r2SCAN gives CaNaTeI (R3m, rhombohedral) a unit-cell edge length a of 4.580 angstrom, a c of 22.49 angstrom, a theoretical density of 3.872 g/cm³ and a mean nearest-neighbor separation of 3.161 angstrom.
HSE06 gives InRhMn2 (F-43m, cubic) (remark: not the ground state) a heat of formation of -0.37 eV atom⁻¹.
r2SCAN+SOC gives Al2Ru3W (P4/mmm, tetragonal) a density of states within about 0.2 eV of the Fermi energy of 0.491 states/eV per atom.
HSE06 gives MoMn3S8 (R-3m, rhombohedral) a net spin moment of 0.92 Bohr magnetons per atom.